{"formula": "rhombohedral Mg3Zn2Se2Te3", "sg": "No. 160", "case": "+3% (10-10) biaxial strain", "xc": "PBEsol", "unit cell dimension a [Å]": 4.243, "cell length c [Å]": 54.94, "ρ_calc [g/cm³]": 4.215, "avg. NN distance r_NN [Å]": 2.613, "shortest Mg–X distance (X in the first shell) [Å]": 2.615, "first-shell Mg bond distance (max.) [Å]": 2.848}
{"formula": "orthorhombic Ba2Au3Ga", "sg": "No. 25", "xc": "r2SCAN", "near-Fermi-level density of states (DOS, window half-width ≈ 0.2 eV) [states/eV per atom]": 0.535}